{"formula": "single oxygen vacancy with an added NH unit near the amorphous HfO2/amorphous SiO2 heterointerface", "case": "1.2 Å into the amorphous HfO2 from interface 1", "xc": "r²SCAN", "remark": "one site in one model; a nearby site is lower; a lower state of another sort isn't counted; a lower structure may be missing; not checked against measurements", "binding energy (positive if bound) relative to a free NH radical (Fermi level at mid-gap of amorphous HfO2) [eV]": 5.47}